Ga4SbN3 (P-43m) by GGA-PBE => formation energy referenced to the F-43m phases of GaSb and GaN 472.4 meV per atom